At the r²SCAN+rVV10 level, trigonal TaWSe3Te [#156] shows a volume of 22.8 Å³/atom.